## coesite (silicon(IV) oxide)
vdW-DF2 results
remark: doubtful: it includes the strain energy of another functional's geometry
formation energy from the elements: -2.94 eV/atom
experiment: formation enthalpy -905.47 kJ/mol (coesite, 298 K)

## KTbS2 in R-3m, (11-20) surface, 4.0 Å film
DFT (PBEsol) results
average distance from each atom to its closest neighbor: 2.709 Å
distance between the top and bottom atomic planes of the slab: 2.285 Å
shortest interatomic distance d_min: 2.568 Å

## AlCoTi(10-10) surface in P-62m, 8.0 Å thick film
DFT (r2SCAN) results
E_surf: 2.26 J/m2

## PtK4P2 in R-3m, neutral Pt antisite on the P site, supercell size: 28 atoms
BEEF-vdW results
DOS within ~0.4 eV of EF: 0.714 states/eV per atom

## CoCu2Al2 in I4mm, (110) surface, 8.4 Å film
DFT (r2SCAN) results
average distance from each atom to its closest neighbor: 2.478 Å
distance between the top and bottom atomic planes of the slab: 6.447 Å
shortest interatomic distance d_min: 2.448 Å

## PtSnO4, neutral O vacancy (next to 1 Pt and 2 Sn) in a sheet, supercell size: 36 atoms
DFT (PBEsol) results
remark: doubtful
electron affinity: 5.37 eV

## CaSnO3 in R-3, Gd substituting for Ca, 25% Gd
hybrid DFT (HSE06) results
remark: doubtful
net spin magnetic moment per cell: 7 Bohr magnetons
max. atomic spin moment ms: 6.926 Bohr magnetons

## CuNiY in Pmma
hybrid DFT (HSE06) results
remark: doubtful: it includes the strain energy of another functional's geometry
formation energy from the elements: -0.30 eV/atom

## AlPd2Sr in P63/mmc, neutral Al vacancy, vs. pure elements, 32 atoms/cell
DFT (PBEsol) results
remark: doubtful
energy of formation: 2.52 eV

## Ta3NbCo2Si4 in C2
DFT (r2SCAN) results
crystallographic density Dx: 10.37 g cm⁻³
average distance from each atom to its closest neighbor: 2.395 Å
unit cell dimension a: 6.154 Å
b: 7.733 Å
cell parameter along the c axis: 6.155 Å
angle between the a and c axes of the conventional cell: 108.7 °

## CuHf6Te2(10-10) surface in P-62m, 6.5 Å thick film
DFT (PBEsol) results
WF: 3.75 eV

## WPtSrO6(11-20) surface in P312, 5.2 Å thick film
hybrid DFT (HSE06) results
remark: doubtful: a missing or small moment may come from starting with too little spin, or none
IP: 6.85 eV

## Ti6CSb2(111) surface in Fm-3m, 4.8 Å thick film
DFT (r2SCAN) results
average distance from each atom to its closest neighbor: 2.262 Å
distance between the top and bottom atomic planes of the slab: 2.967 Å
shortest interatomic distance d_min: 2.058 Å

## Lu8O8H5F3 in R3m
DFT (PBEsol) results
bulk modulus: 136 GPa

## MoW4Ta2 in Cm
OFR2 results
DOS within ~0.4 eV of EF: 0.444 states/eV per atom

## Mg4RuRhIrAu in P2/m
hybrid DFT (HSE06) results
remark: doubtful: it includes the strain energy of another functional's geometry
formation energy from the elements: -0.39 eV/atom